DFT results

Q: What does GGA-PBEsol give for a CuIn4(110) slab (space group Ccce) (5.5 Å film)?
A: The surface energy is 0.54 J/m2.